Task: estimate the DFT-PBEsol result for cubic InZr3N (space group Pm-3m) (-3% uniaxial strain along [001]) (remark: doubtful).
Answer: energy relative to the unstrained structure 2.481 meV per atom

Task: estimate the DFT-r2SCAN result for Ca3Mg (space group Cmcm) (-0.75% uniaxial strain along [001]) (remark: doubtful).
Answer: energy relative to the unstrained structure -0.007 meV per atom

Task: estimate the MACE-MPA-0 (machine-learned potential) result for monoclinic AuAgK2Rb2P2 (space group Pm) (-1.5% biaxial strain in the (010) plane).
Answer: energy relative to the unstrained structure 1.658 meV per atom and average in-plane stress (tensile positive) -0.601 GPa

Task: estimate the DFT-PBEsol result for tetragonal InAu8 (space group I4/mmm) (-0.75% uniaxial strain along [110]).
Answer: energy relative to the unstrained structure 0.184 meV per atom and uniaxial normal stress (compression negative) -0.303 GPa